DFT results

1. low-density a-InGaZnO₄ model with ρ = 4.75 g·cm⁻³, Ga atom (bonded to 4 O; 3.14 Å from the defect) at interstitial H (charge -1; as a hydroxyl; nearest metals In at 2.6 Å, Zn at 2.7 Å, In at 2.7 Å, Ga at 3.0 Å and Ga at 3.1 Å): HSE06 on r2SCAN geometries (remark: such values missed their lab check; a learned potential made the glass; metals trap two of the electrons, and in HSE06 such forms are almost never as stable as charge +1) quadrupole coupling C_Q of ⁷¹Ga 29.1 MHz